{"compound": "CH3NC(CH3)NC(ads) on Ir(111)", "method": "rev-vdW-DF2", "closest C(ads)–Ir(surf) contact [angstrom]": 2.01, "closest N(ads)–Ir(surf) contact [angstrom]": 2.06, "longest C–N bond in the adsorbed species [angstrom]": 1.45, "C–C bond length in the adsorbate [angstrom]": 1.50}